Simulation summary

compound  system  functional  remark  result
a single Sb adatom at a B step (with a triangular microfacet) of Al(111)  -  RPBE  -  ΔE(terrace → step foot) -0.255 eV
amorphous indium-zinc oxide (1:2 In:Zn)  O atom (neighbours Zn at 1.97 Å (which has 4 O), Zn at 2.08 Å (5 O), In at 2.17 Å (6 O), Zn at 2.37 Å (4 O); 2.57 Å from the defect) at interstitial H (charge -1; as H on metal; nearest metals Zn at 1.6 Å, In at 1.8 Å, Zn at 2.3 Å, Zn at 3.3 Å and In at 3.4 Å)  LAK on r2SCAN geometries  such values missed their lab check; a learned potential made the glass; usually not the lowest form at this charge  ¹⁷O quadrupolar coupling constant C_Q -2.91 MHz; asymmetry parameter of the nuclear quadrupole interaction 0.81
Ta interface diffusion at the Ru(0001) ∥ TiN(111) CSL interface (N termination)  near-coincidence 16:13 cell, rotated through 13.9°, TiN layer under 0.3% and 0.3% in-plane strain  RPBE  the same calculation in r2SCAN missed its lab check; an idealized interface  substitutional tantalum energy relative to the most stable tantalum state there 0.00 eV; energy of the Ta–vacancy complex on Ru sites above the most stable Ta configuration there 0.76 eV
Ga-on-As substitution close to the Al2O3/In0.5Ga0.5As(001) interface, In0.5Ga0.5As cation-terminated  Al2O3 on the lower cation-terminated (001) side of In0.5Ga0.5As, interface 2, site 4.7 Å into the In0.5Ga0.5As with a coordination shell of 2 Ga and 2 In  HSE06  one site in one model; this method missed its lab check  Fermi contact coupling of 115In at the atom carrying the most spin, charge state -1 1040.9 MHz